Computed values

Formula	Space group	System	Theory	Remark	Surface formation energy with respect to the bulk and H2 molecules [J/m2]
(10-10)-oriented SnGe surface	No. 186	3.7 Å film, hydrogen-capped	PBEsol	-	0.332
(100)-oriented SnGeSi4 surface	No. 119	6.0 Å film, hydrogen-capped	optPBE-vdW	doubtful: it includes the strain energy of another functional's geometry	0.289
Ge (germanium)	No. 136	(101) surface plane, 9.7 Å film, hydrogen-capped	r2SCAN+D3(BJ)	doubtful: it includes the strain energy of another functional's geometry	0.351
Si (silicon)	No. 11	(010) surface plane, 5.8 Å film, hydrogen-capped	LDA	doubtful: it includes the strain energy of another functional's geometry	0.065
(11-20)-oriented SnGe3 surface	No. 160	8.3 Å film, hydrogen-capped	PET-MAD-S 1.6 (machine-learned potential)	-	0.428
(110)-oriented SiSn surface	No. 199	10.1 Å film, hydrogen-capped	PBEsol	-	0.369
GeSi5	P21/m	(010) surface, 5.8 Å film, hydrogen-capped	mBEEF	doubtful: it includes the strain energy of another functional's geometry	0.083
(001)-oriented SnGe2 surface	No. 12	8.2 Å film, hydrogen-capped	r2SCAN+rVV10	doubtful: it includes the strain energy of another functional's geometry	0.449
(100)-oriented SnGe4Si surface	No. 119	8.2 Å film, hydrogen-capped	LDA	doubtful: it includes the strain energy of another functional's geometry	0.254
(100)-oriented Si3Ge2Sn surface	No. 119	4.0 Å film, hydrogen-capped	WC	doubtful: it includes the strain energy of another functional's geometry	0.170
(110)-oriented Ge3Si surface	No. 122	15.9 Å film, hydrogen-capped	r2SCAN+D3(BJ)	-	0.417
Ge5Si	P21	(001) surface, 11.8 Å film, hydrogen-capped	r2SCAN	doubtful: the cells may differ in a second way, such as a distortion that only some of them made, so their differences needn't come from the stated change	0.327
(010)-oriented Sn3Ge2Si surface	No. 8	6.4 Å film, hydrogen-capped	PBEsol	-	0.391
Sn2GeSi	Pm	(010) surface, 6.4 Å film, hydrogen-capped	PBEsol	-	0.307